DFT results

* MoZr2Ge2 (P4/mbm), (100) biaxial strain, ε = +3%: DFT-r2SCAN lattice constant c 3.943 Å, density 7.615 g/cm³, mean distance to the nearest neighbour 2.652 Å, shortest distance from Ge to its first shell of neighbours 2.569 Å, longest distance from Ge to its first shell of neighbours 2.895 Å, strain normal to the (100) plane -2.463 %
* GaAlInPtSc4 (R3m): MACE-MPA-0 (machine-learned potential) (remark: without LO-TO splitting) top optical phonon 254 cm⁻¹
* Ru6AlSi (P4/mmm): DFT (LDA) density of states within about 0.2 eV of the Fermi level 1.598 states/eV per atom
* La2Pd4Al3Si (P-4m2), +2.4% biaxial strain in the (100) plane, other dimensions held: rMS-RPBEl (remark: doubtful) density of states within about 0.2 eV of the Fermi level 0.620 states/eV per atom
* KMnVF6 (P312): EV93 net moment 0.78 μB per atom
* TiCu2Tl2Se4 (C2/m): DFT-r2SCAN volume 22.5 Å³ per atom
* Ta6ZrHfGe4 (Amm2): HISS calculated band gap 0.00 eV
* La2Pt8P (Amm2), +1.6% uniaxial strain along [100]: DFT-r2SCAN volume 18.7 Å³ per atom
* half-Heusler BiPtTb: DFT-PBEsol net moment 1.98 μB per atom
* ZrPbO3 (Amm2): mBJ mean electron mass 0.41 electron masses
* Cu4Ir (Immm), at the lattice parameters of IrNi4: DFT-r2SCAN density of states within about 0.2 eV of the Fermi level 0.634 states/eV per atom
* Ni3Co3FeMn (Cccm), (001) biaxial strain, ε = -1%: DFT-PBEsol volume 10.5 Å³ per atom
* AlInTeO2 (Cm): rVV10 volume 19.5 Å³ per atom
* Sn2In3Pd4Sb (P3m1): DFT-r2SCAN lattice constant a 4.284 Å, lattice constant c 13.45 Å, density 8.774 g/cm³, mean distance to the nearest neighbour 2.732 Å
* Mg5HgS4Se2 (P3m1), -4.5% biaxial strain in the (11-20) plane: DFT-PBEsol onset of strong absorption (10 per μm) 3.182 eV, reflectance at 589 nm 18.16 %, refractive index at 589 nm 2.474, extinction coefficient at 589 nm 0.151, refractive index at 193 nm 2.223, extinction coefficient at 193 nm 1.802
* Nb2TiGeC4 (P3m1), on the lattice of Nb2TiSiC4: DFT-r2SCAN mean distance to the nearest neighbour 2.019 Å, mean distance from the Ge site to its 4 nearest neighbours 1.999 Å
* AgLiSO4 (I-4): DFT-PBEsol static permittivity 5.8
* CrKF6 (R-3), FM configuration: DFT-r2SCAN net moment 0.12 μB per atom
* CdCu2GeSe2Te2 (Fmm2), uniaxial strain ε = -2.4% along [100]: DFT-PBEsol density of states within about 0.2 eV of the Fermi level 0.062 states/eV per atom, energy relative to the unstrained cell 2.884 meV/atom, uniaxial stress, positive in tension -1.504 GPa
* Mn3Co2 (C2/m): DFT-PBEsol (remark: not the ground state; doubtful) lowest optical phonon at the zone centre (negative if imaginary) 37.72 cm⁻¹
* Sn2HfS6, freestanding sheet, biaxially strained in plane by +4.8%: SCAN electron affinity 5.83 eV
* B2Al5As4Bi3 (R3m), at 1 GPa: DFT-PBEsol volume 23.2 Å³ per atom
* Mo4FeSc (C2/m): PET-OMat-S (machine-learned potential) (remark: without LO-TO splitting) top optical phonon 283 cm⁻¹
* Ni2In-type FeMnGe: DFT-r2SCAN density of states within about 0.2 eV of the Fermi level 0.916 states/eV per atom, spin polarisation near the Fermi level -62.85 %, largest spin moment on one atom 3.567 μB